{"compound": "Si", "system": "Al(Si)–V(Si) pair, charge -2, spin 1/2, about C2h symmetry, nucleus: Si with 4 Si at 2.36 to 2.39 Å, 4.02 Å from the atom with the most spin, mean of 4 alike", "method": "r2SCAN on HSE06 geometries", "remark": "the isotropic part lacks core polarization", "²⁹Si isotropic hyperfine coupling constant [MHz]": -7.29, "axial spin-dipolar term b of the ²⁹Si A-tensor (A∥ = a_iso + 2b) [MHz]": -1.36}